We ran DFT (PBEsol) on Ca3Ag2Al in P4/mmm, No. 123 and found that its lowest q = 0 optical phonon frequency ν_opt (minus sign if imaginary) is 64.03 1/cm. When Ca3BAsO3 in P63/mmc is calculated with HSE06 hybrid DFT, the computed lowest direct bandgap is 3.062 eV. We ran DFT (PBEsol) on LuInB2O6 in R-3, No. 148 and found that its conduction-band effective mass is 0.55 m_0. When In4PNSb2 in Amm2, No. 38 is calculated with r2SCAN meta-GGA, the lowest q = 0 optical phonon frequency ν_opt (minus sign if imaginary) is 34.82 1/cm. We ran r2SCAN meta-GGA on CsInRuH6 in P312, No. 149 (remark: without LO-TO splitting) and found that its ω_max(Γ) is 1939 1/cm. When LuScCu2O2Te2 in P4mm, No. 99 (keeping the LuScCu2O2Se2 lattice) is calculated with HSE06 hybrid DFT, the computed lowest direct bandgap is 2.627 eV. We ran MACE-MPA-0 (machine-learned potential) on K2InGaH4 in Amm2, No. 38 and found that its vt (polycrystal) is 1.905 km/s and its ΘD (elastic) is 229.9 K. We ran DFT (PBEsol) on CoRh2Pt in I-4m2, No. 119 and found that its average volume per atom is 13.2 Å³/atom.